wurtzite GaN [P6_3mc], manganese incorporated on the gallium sublattice complexed with scandium incorporated on the gallium sublattice (MnGa–ScGa), charge +1, spin 3/2, about Cs symmetry, nucleus: Ga with 4 N at 1.93 to 2.01 Å, 3.15 Å from the atom with the most spin, mean of 2 alike by HSE06 (remark: the isotropic part lacks core polarization) → principal ⁶⁹Ga hyperfine value (smallest in size) 19.5 MHz, principal ⁶⁹Ga hyperfine value (middle in size) 19.5 MHz, principal ⁶⁹Ga hyperfine value (largest in size) 23.2 MHz
amorphous Ga-Zn-O with Ga:Zn = 5:1, O atom (bonded to 3 Ga; 3.70 Å from the defect) at an O vacancy holding two H (charge 0; as two H on metals; the missing O was bonded to 2 Ga and 1 Zn; nearest metals Ga at 1.7 Å, Ga at 1.9 Å, Zn at 2.0 Å, Ga at 3.0 Å and Ga at 3.2 Å) by HSE06 on r²SCAN geometries (remark: such values missed their lab check; a learned potential made the glass) → quadrupole coupling C_Q of ¹⁷O 5.94 MHz
reaction Al(CH3)* → Al* + CH3* on Al-terminated Al3Ti(110) precovered with 10.7 C per nm², 1.4 nm² surface supercell by harmonic transition-state theory on rev-vdW-DF2 (remark: this method missed its lab check on clean surfaces' barriers; the surface itself rearranges; the layer has a lower arrangement that the search missed; the saddle has no imaginary mode on a rigid slab; may include a further rebuilding of the surface) → log10 of the forward rate constant in s⁻¹ (200 °C) 5.2, log10 of the forward rate constant in s⁻¹ (300 °C) 6.4, log10 of the forward rate constant in s⁻¹ (400 °C) 7.2
the Ti adatom on Si/Ti-terminated C54 TiSi2(100), ideal cut, with a the shortest axis and c the longest by PBEsol + transition-state theory with r²SCAN vibrations (remark: the same calculation in r2SCAN missed its lab check on pure metals' adatoms; a lower path may exist; may depend on the cell's size; uses lower magnetic states in which it wasn't relaxed; this ideal face wouldn't be stable in equilibrium; the path runs obliquely to this direction) → log10 of the defect's own diffusion coefficient in cm²/s at 300 °C (across [0-11]) -18.3, log10 of the surface mass-transport diffusivity δD in cm³/s at 100 °C (across [0-11], stoichiometric crystal) -39.5, log10 of the surface mass-transport diffusivity δD in cm³/s at 300 °C (across [0-11], stoichiometric crystal) -29.2, log10 of the surface mass-transport diffusivity δD in cm³/s at 400 °C (across [0-11], stoichiometric crystal) -26.4